Simulation summary

NaRbK2OI2 (space group I4mm) | LDA | incompressibility: 20 GPa
In3Al2P5 (space group #44) | PET-MAD-S 1.6+D3(BJ) (machine-learned potential) (remark: without LO-TO splitting) | highest Γ-point phonon frequency: 431 cm^-1
BaInGe (space group #12) | HSE06 | density of states within about 0.2 eV of the Fermi energy: 0.104 states/eV per atom
MgSc2Te4 (space group R-3m) | r²SCAN+D3(BJ) | heat of formation: -1.29 eV per atom
AsCrF6 (space group #148) | r²SCAN+rVV10 | atomic volume: 12.4 Å^3/atom
ScAu4 (space group #87) | SG4 | atomic volume: 17.2 Å^3/atom
MgCdSe2 (space group #31) | r2SCAN | min. optical phonon freq. at Γ (imag. as negative): 40.03 cm^-1
Hg3Zn5S5Se3 (space group #156), +2.4% (0001) biaxial strain, out-of-plane dimension fixed | r2SCAN | average nearest-neighbour interatomic distance: 2.446 angstrom | shortest Se–neighbor distance in the first coordination shell: 2.460 angstrom | largest Se–ligand distance in the first coordination shell: 2.662 angstrom